DFT results

SiO2 on (001)-oriented Si, Si dangling bond (backed by three Si, a centre of the Pb family) with added H near the interface, 1.0 angstroms inside the silicon from interface 1 by HISS (remark: one site in one model; shallow levels aren't counted; a lower structure may be missing) => charge state stable for all Fermi levels in the Si band gap 0.00 e